Computed values

[SG4] ZnTiN2 (I-42d), +1.5% biaxial strain in the (001) plane: volume = 11.9 Å³ per atom
[HSE06] CuPSe (No. 31): lowest optical phonon at the zone centre (negative if imaginary) = 87.08 cm⁻¹
[optPBE-vdW] C2Ga2Mn3V (No. 156): formation energy = -0.27 eV per atom
[LDA] HfIr2TiY (No. 22): computed band gap = 0.00 eV
[AM05] GaAl2N2As (P21) (remark: doubtful: it includes the strain energy of another functional's geometry): formation energy = -0.75 eV per atom
[TASK] CeIN (No. 129) (remark: doubtful): electron effective mass = 6.70 electron masses
[PBEsol] ordered Na1.5Li0.5Te (No. 115): elastic constant C13 = 14.02 GPa, elastic constant C33 = 36.62 GPa, elastic constant C44 = 10.15 GPa, Poisson's ratio (Hill average) = 0.285, longitudinal speed of sound in a polycrystal = 3.410 km/s, transverse speed of sound in a polycrystal = 1.869 km/s
[HLE16] RbK2Ag3Sb2 (R-3m): hole mass (harmonic mean over directions) = 0.905 m_e
[PBEsol+DMFT] NiSn (No. 194): largest lasting moment of a d shell in the paramagnet = 0.049 μB, largest instantaneous moment of a d shell = 0.970 μB, mass enhancement of the quasiparticles = 1.203
[r²SCAN0] 2H-CuO2Sc (No. 194): computed band gap = 4.71 eV; vs observed: CuO2Sc (phase not stated): optical gap = 3.3 eV
[r2SCAN] Al (No. 139) (remark: doubtful): mean Fermi velocity = 15.30 10⁵ m/s
[HSE06] Al3In5 (Amm2): computed band gap = 0.00 eV
[r2SCAN] ordered MgS0.5Te0.5 (No. 122): static dielectric constant = 7.1
[HSE06] ordered VSi0.5Ge0.5 (No. 4): volume = 13.4 Å³ per atom
[PBEsol] AlIrMgZr (No. 216): hole mass (harmonic mean over directions) = 0.617 m_e, shear modulus (Hill average) = 64.77 GPa, Young's modulus (Hill average) = 169.9 GPa, elastic constant C11 = 194.4 GPa, elastic constant C12 = 128.6 GPa
[OFR2] ordered Mg0.5Zn1.5Cu (No. 191): density of states within about 0.2 eV of the Fermi level = 0.271 states/eV per atom
[PBEsol] ordered Cs0.2Rb0.2Li0.6I (No. 8): mean distance from Cs to its 7 nearest neighbours = 3.804 Å, mean distance from Rb to its 7 nearest neighbours = 3.706 Å
[SCAN] Al3As2Ga2InP4 (No. 5) (remark: doubtful: it includes the strain energy of another functional's geometry): energy of mixing from In2GaAsP2 and Al2GaAsP2 in the I-4m2 structure = 2.822 meV/atom
[PET-MAD-S 1.6 (machine-learned potential)] SnZn4Se5 (I-4m2): formation energy = -0.68 eV per atom
[r2SCAN] Sc3Cu2Zn (P4/mmm), -0.5% uniaxial strain along [110]: computed band gap = 0.00 eV
[r2SCAN] FeMg3O4 (No. 221) (remark: not the ground state): largest spin moment on one atom = 3.449 μB
[PBEsol] NaRhS2 (No. 164) (remark: doubtful): mean electronic relative permittivity = 11.48, long-wavelength refractive index (mean over directions) = 3.388
[r2SCAN] F2OSeY2 (No. 99): volume = 16.0 Å³ per atom
[r2SCAN] B4HfMg (No. 191), 1 + 1 superlattice: density of states within about 0.4 eV of the Fermi level = 0.126 states/eV per atom, Drude plasma energy (mean over directions) = 4.871 eV, Drude plasma energy (in the basal plane) = 4.574 eV, Drude plasma energy (along c) = 5.417 eV, resistivity times mean free path, ρλ (mean over directions) = 18.82 10⁻¹⁶ Ω m², resistivity times mean free path, ρλ (in the basal plane) = 21.20 10⁻¹⁶ Ω m²